Relaxed structures from a DFT study of the reaction H* + H* → H2(g) (recombinative desorption) at two neighbouring top atoms (Ge-H and Sn-H) on H-covered Ge(111)

They can include metastable forms and reference structures, such as a clean host or a free molecule. Learned potentials proposed many of the starting structures, and made any amorphous part.

A slab (Ge71H18Sn), relaxed in r2SCAN+rVV10 with the first 27 atoms held:
90
Lattice="12.0007 0 0 -6.0004 10.3929 0 0 0 27.5" pbc="T T F"
H 0 0 6
H 4 0 6
H 8.001 0 6
H -2 3.464 6
H 2 3.464 6
H 6 3.464 6
H -4 6.929 6
H 0 6.929 6
H 4 6.929 6
Ge 0 0 7.54
Ge 4 0 7.54
Ge 8.001 0 7.54
Ge -2 3.464 7.54
Ge 2 3.464 7.54
Ge 6 3.464 7.54
Ge -4 6.929 7.54
Ge 0 6.929 7.54
Ge 4 6.929 7.54
Ge 0 2.309 8.357
Ge 4 2.309 8.357
Ge 8.001 2.309 8.357
Ge -2 5.774 8.357
Ge 2 5.774 8.357
Ge 6 5.774 8.357
Ge -4 9.238 8.357
Ge 0 9.238 8.357
Ge 4 9.238 8.357
Ge 0.003 2.308 10.795
Ge 4.002 2.307 10.794
Ge 8.004 2.307 10.794
Ge -1.996 5.772 10.795
Ge 2.001 5.772 10.794
Ge 6.003 5.772 10.79
Ge -3.997 9.238 10.794
Ge 0.003 9.237 10.793
Ge 4.003 9.238 10.794
Ge 2.003 1.153 11.618
Ge 6.005 1.152 11.611
Ge 10.006 1.153 11.617
Ge 0.004 4.615 11.617
Ge 4.005 4.617 11.605
Ge 8.004 4.617 11.606
Ge -1.995 8.081 11.611
Ge 2.004 8.082 11.611
Ge 6.005 8.08 11.605
Ge 4.007 4.615 14.047
Ge 8.006 4.616 14.048
Ge 6.007 8.08 14.047
Ge 2.007 1.151 14.067
Ge 6.007 1.15 14.057
Ge 10.007 1.151 14.066
Ge 0.006 4.615 14.066
Ge -1.993 8.08 14.056
Ge 2.006 8.08 14.057
Ge -1.997 3.462 14.878
Ge 2.013 3.463 14.879
Ge 6.008 3.461 14.867
Ge -3.993 6.923 14.867
Ge 0.008 6.925 14.877
Ge 4.01 6.923 14.866
Ge -5.992 10.383 14.879
Ge -1.991 10.388 14.877
Ge 2.008 10.388 14.878
Ge 2.083 3.5 17.317
Ge 6.01 3.46 17.305
Ge 9.936 3.501 17.316
Ge -3.992 6.922 17.305
Ge 0.01 6.92 17.318
Ge 4.012 6.921 17.304
Ge 6.011 10.303 17.317
Ge -1.992 10.388 17.318
Ge 2.012 10.388 17.319
Ge 4.039 2.306 18.099
Ge 7.984 2.307 18.1
Ge -2.006 5.789 18.098
Ge 2.029 5.79 18.099
Ge 6.012 5.767 18.092
Ge -3.978 9.207 18.1
Ge 0.011 9.231 18.099
Ge 4.002 9.205 18.098
Sn 0.01 2.304 18.278
H 4.039 2.31 19.641
H 7.99 2.313 19.642
H -2.006 5.782 19.64
H 2.033 5.784 19.641
H 6.014 5.766 19.634
H -3.982 9.206 19.641
H 0.012 9.23 19.641
H 4.01 9.202 19.64
H 0.014 2.3 20.001

A slab (Ge71H20Sn), relaxed in r2SCAN+rVV10 with the first 27 atoms held:
92
Lattice="12.0007 0 0 -6.0004 10.3929 0 0 0 27.5" pbc="T T F"
H 0 0 6
H 4 0 6
H 8.001 0 6
H -2 3.464 6
H 2 3.464 6
H 6 3.464 6
H -4 6.929 6
H 0 6.929 6
H 4 6.929 6
Ge 0 0 7.54
Ge 4 0 7.54
Ge 8.001 0 7.54
Ge -2 3.464 7.54
Ge 2 3.464 7.54
Ge 6 3.464 7.54
Ge -4 6.929 7.54
Ge 0 6.929 7.54
Ge 4 6.929 7.54
Ge 0 2.309 8.357
Ge 4 2.309 8.357
Ge 8.001 2.309 8.357
Ge -2 5.774 8.357
Ge 2 5.774 8.357
Ge 6 5.774 8.357
Ge -4 9.238 8.357
Ge 0 9.238 8.357
Ge 4 9.238 8.357
Ge 0.002 2.309 10.796
Ge 4.002 2.308 10.795
Ge 8.004 2.307 10.795
Ge -1.996 5.773 10.795
Ge 2.002 5.773 10.795
Ge 6.003 5.773 10.791
Ge -3.997 9.239 10.794
Ge 0.003 9.238 10.794
Ge 4.002 9.239 10.795
Ge 2.003 1.155 11.617
Ge 6.004 1.153 11.611
Ge 10.006 1.154 11.618
Ge 0.004 4.617 11.617
Ge 4.005 4.618 11.605
Ge 8.005 4.617 11.605
Ge -1.996 8.083 11.61
Ge 2.004 8.082 11.61
Ge 6.005 8.082 11.605
Ge 4.007 4.617 14.048
Ge 8.006 4.617 14.048
Ge 6.008 8.08 14.048
Ge 2.007 1.152 14.066
Ge 6.007 1.151 14.057
Ge 10.008 1.152 14.068
Ge 0.007 4.617 14.067
Ge -1.993 8.081 14.056
Ge 2.007 8.081 14.056
Ge -1.997 3.464 14.88
Ge 2.013 3.464 14.88
Ge 6.008 3.462 14.867
Ge -3.993 6.924 14.867
Ge 0.009 6.927 14.878
Ge 4.01 6.925 14.866
Ge -5.992 10.383 14.88
Ge -1.991 10.389 14.877
Ge 2.007 10.388 14.878
Ge 2.084 3.502 17.318
Ge 6.009 3.461 17.305
Ge 9.935 3.503 17.319
Ge -3.99 6.923 17.306
Ge 0.012 6.921 17.319
Ge 4.012 6.922 17.303
Ge 6.011 10.303 17.318
Ge -1.991 10.389 17.319
Ge 2.013 10.388 17.319
Ge 4.038 2.307 18.101
Ge 7.982 2.307 18.098
Ge -2.004 5.791 18.101
Ge 2.031 5.791 18.103
Ge 6.012 5.769 18.09
Ge -3.977 9.208 18.1
Ge 0.012 9.232 18.1
Ge 4.002 9.205 18.1
Sn 0.01 2.305 18.277
H 4.039 2.312 19.643
H 7.98 2.308 19.64
H -2.003 5.784 19.643
H 2.039 5.787 19.644
H 6.015 5.768 19.633
H -3.98 9.206 19.641
H 0.015 9.23 19.642
H 4.007 9.2 19.642
H 0.015 2.299 20.001
H 0.657 4.506 22.304
H 0.954 5.139 22.553

A slab (Ge71H18Sn), relaxed in r2SCAN+rVV10 with the first 27 atoms held:
90
Lattice="12.0007 0 0 -6.0004 10.3929 0 0 0 27.5" pbc="T T F"
H 0 0 6
H 4 0 6
H 8.001 0 6
H -2 3.464 6
H 2 3.464 6
H 6 3.464 6
H -4 6.929 6
H 0 6.929 6
H 4 6.929 6
Ge 0 0 7.54
Ge 4 0 7.54
Ge 8.001 0 7.54
Ge -2 3.464 7.54
Ge 2 3.464 7.54
Ge 6 3.464 7.54
Ge -4 6.929 7.54
Ge 0 6.929 7.54
Ge 4 6.929 7.54
Ge 0 2.309 8.357
Ge 4 2.309 8.357
Ge 8.001 2.309 8.357
Ge -2 5.774 8.357
Ge 2 5.774 8.357
Ge 6 5.774 8.357
Ge -4 9.238 8.357
Ge 0 9.238 8.357
Ge 4 9.238 8.357
Ge 0.003 2.31 10.797
Ge 4.005 2.308 10.796
Ge 8.005 2.307 10.794
Ge -1.995 5.774 10.795
Ge 2.003 5.774 10.797
Ge 6.004 5.771 10.793
Ge -3.993 9.24 10.792
Ge 0.006 9.238 10.793
Ge 4.004 9.238 10.794
Ge 2.005 1.156 11.616
Ge 6.007 1.152 11.613
Ge 10.007 1.154 11.617
Ge 0.006 4.617 11.62
Ge 4.003 4.616 11.611
Ge 8.008 4.615 11.606
Ge -1.992 8.083 11.609
Ge 2.006 8.083 11.614
Ge 6.009 8.082 11.598
Ge 8.008 4.616 14.049
Ge 6.016 8.078 14.04
Ge 2.009 1.153 14.068
Ge 6.011 1.151 14.058
Ge 10.009 1.151 14.067
Ge 0.005 4.622 14.076
Ge 4.006 4.617 14.06
Ge -1.989 8.085 14.053
Ge 2.01 8.081 14.062
Ge -1.991 3.459 14.884
Ge 2.003 3.465 14.89
Ge 6.011 3.462 14.867
Ge -3.986 6.924 14.859
Ge 0.013 6.931 14.884
Ge 4.017 6.926 14.863
Ge -5.988 10.385 14.871
Ge -1.987 10.39 14.878
Ge 2.01 10.388 14.883
Ge 6.017 3.462 17.302
Ge 9.96 3.491 17.335
Ge -3.981 6.92 17.292
Ge 0.028 6.917 17.339
Ge 4.018 6.92 17.31
Ge 6.018 10.313 17.318
Ge -1.987 10.392 17.318
Ge 2.019 10.388 17.324
Ge 2.078 3.512 17.361
Ge 4.046 2.31 18.098
Ge 7.991 2.31 18.096
Ge -1.999 5.789 18.095
Ge 2.048 5.799 18.139
Ge 6.024 5.77 18.082
Ge -3.973 9.203 18.088
Ge 0.015 9.234 18.099
Ge 4.013 9.206 18.093
Sn 0.02 2.291 18.365
H 4.073 2.299 19.639
H 7.98 2.313 19.637
H -2.028 5.799 19.636
H 6.039 5.77 19.623
H -3.972 9.189 19.629
H 0.012 9.247 19.641
H 4.021 9.206 19.635
H 0.37 4.125 21.054
H 0.708 4.781 21.155
